First-principles data

Q: What does HSE06 on r2SCAN geometries give for a Ga atom (bonded to 4 O and 1 H; to 4 O without the defect; 1.71 Å from the defect) at interstitial H (charge -1; as H on metal; nearest metals Zn at 1.7 Å, Ga at 1.7 Å, Zn at 2.7 Å, Ga at 3.2 Å and Ga at 3.2 Å) in a-InGaZnO4 (remark: such values missed their lab check; a learned potential made the glass; usually not the lowest form at this charge)?
A: The ⁷¹Ga QCC (C_Q) is 18.4 MHz.